ZrTa₂AlC₂ (P6₃/mmc, #194), neutral missing Zr atom (v_Zr), periodic cell with 48 atoms by HSE03 (remark: doubtful: the average over energy may be far from the value at the Fermi level itself, and can even change the other way) => electronic density of states near the Fermi level (within about 0.4 eV) 0.241 states/eV per atom